When the step along [1-10] on the (110) surface of Ir [Fm-3m] (unreconstructed, one layer high, from the vicinal (7 7 -1) surface with terraces 13.4 Å wide, for the Ir atom with 9 neighbours within 3.25 Å) is calculated with PBEsol, the outward displacement from the bulk site (normal to the vicinal surface) is -0.07 Å, the mean change in its bond lengths from the bulk is -1.6 % and the centre of its occupied d states (relative to the Fermi level) is -3.36 eV.

When the (211) CuBe surface [Pm-3m] (Be atom 0.80 Å beneath the outermost atom of a relaxed 1×1 slab, Cu–Be-terminated on both sides, thickness 16.4 Å, interlayer spacing 1.09 Å at the cleavage plane) is calculated with r²SCAN, the outward displacement from the bulk site is 0.13 Å, the lateral displacement from the bulk site is 0.10 Å, the Bader charge is 1.38 e and the shortest Be-Cu distance is 2.258 Å.

When the close-packed ledge of type A, with a fourfold microfacet, on (111)-oriented surfaces of Pt [Fm-3m] (vicinal (112), 6.4 Å terraces, step height 1 ML, no reconstruction, Pt site with CN = 10 for r_cut = 3.32 Å) is calculated with PBEsol, the outward displacement from the bulk site (normal to the vicinal surface) is 0.16 Å, the mean change in its bond lengths from the bulk is 0.5 % and the centre of its occupied d states (relative to the Fermi level) is -2.92 eV.

When the (100) AlP surface [F-43m] (Al atom 1.28 Å below the topmost atom on the P-terminated side of a relaxed 19.2 Å thick (1×1) slab, other side Al-terminated, cleaved between planes 1.37 Å apart) is calculated with r²SCAN (remark: may depend on the slab's thickness), the outward displacement from the bulk site is 0.01 Å, the lateral displacement from the bulk site is 0.01 Å, the Bader charge is 2.10 e, the shortest Al-P distance is 2.347 Å and the atomic magnetic moment is 0.01 μB.

We ran r²SCAN on the (100) IrO2 surface [P4_2/mnm] (rutile-type, O atom 2.38 Å beneath the top atom of a 18.0 Å slab with two oxygen-terminated surfaces, cut across a 0.53 Å interlayer gap, geometry optimized in the 1×1 cell) (remark: r2SCAN probably overstates the clean faces' magnetism) and found that its outward displacement from the bulk site is -0.06 Å, its lateral displacement from the bulk site is 0.07 Å, its Bader charge is -0.87 e, its shortest O-Ir distance is 1.931 Å and its atomic magnetic moment is 0.04 μB.

When the (111) BAs surface [F-43m] (B atom 0.60 Å below the topmost atom on the As-terminated side of a relaxed 19.3 Å thick (1×1) slab, other side B-terminated, cleaved between planes 2.07 Å apart) is calculated with r²SCAN (remark: may depend on the slab's thickness), the outward displacement from the bulk site is 0.02 Å, the lateral displacement from the bulk site is 0.00 Å, the Bader charge is 0.16 e, the shortest B-As distance is 2.044 Å and the atomic magnetic moment is 0.00 μB.

We ran PBEsol on a kink in a step parallel to the [1-10] direction on the (110) facet of Rh [Fm-3m] (10-fold coordinated Rh site (neighbors within 3.20 Å) on vicinal (15 17 -3) with 10.1 Å wide terraces and a kink–kink distance of 8.0 Å, no reconstruction) and found that its outward displacement from the bulk site (normal to the vicinal surface) is 0.01 Å, its mean change in its bond lengths from the bulk is -0.6 % and its centre of its occupied d states (relative to the Fermi level) is -2.79 eV.